Calculated properties

[PBEsol+D3(BJ)] ZnCAs2 in R-3m, no. 166: formation energy per atom = 0.93 eV atom⁻¹
[DFT-PBEsol] Ca8AgAu3 in P422, no. 89: formation energy per atom = -0.48 eV atom⁻¹
[r²SCAN+D4] B4Se4ClF3 in Amm2, no. 38: formation energy per atom = -1.15 eV atom⁻¹
[optB88-vdW] TiCuB in Cmcm, no. 63: formation energy per atom = -0.60 eV atom⁻¹
[DFT-PBEsol] IrZnCuGa in F-43m, no. 216: formation energy per atom = -0.10 eV atom⁻¹
[DFT-PBEsol] BaCaCuAg in Amm2, no. 38: formation energy per atom = -0.11 eV atom⁻¹
[DFT-HSE06] ScZnGaIn in Pmmm, no. 47 (remark: doubtful: it includes the strain energy of another functional's geometry): formation energy per atom = -0.42 eV atom⁻¹
[revTPSS] HfTiGaC in P-3m1, no. 164 (remark: doubtful: it includes the strain energy of another functional's geometry): formation energy per atom = -0.86 eV atom⁻¹
[SCAN] Ti3Mo in Amm2, no. 38 (remark: doubtful: it includes the strain energy of another functional's geometry): formation energy per atom = -0.02 eV atom⁻¹
[MS1] CsKHgSe2 in I-4m2, no. 119: formation energy per atom = -0.76 eV atom⁻¹
[DFT-r2SCAN] ilmenite-type magnesium metagermanate in R-3, no. 148: formation energy per atom = -2.40 eV atom⁻¹ [observed: MgGeO3 (phase not stated): formation enthalpy = -1208.3 kJ/mol (298 K)]
[RPA@r²SCAN] TiMo3 in Fm-3m, no. 225: formation energy per atom = -0.08 eV atom⁻¹
[TM] Pt5InAs in P4/mmm: formation energy per atom = -0.37 eV atom⁻¹
[vdW-DF-C09] Hg2Ga2S3Se in Cm (remark: doubtful: it includes the strain energy of another functional's geometry): formation energy per atom = -0.50 eV atom⁻¹
[optB88-vdW] SrCa3Ag6Ga2 in R3m, no. 160: formation energy per atom = -0.37 eV atom⁻¹
[DFT-PBEsol] MoWO6 in Cmm2, no. 35: formation energy per atom = -2.09 eV atom⁻¹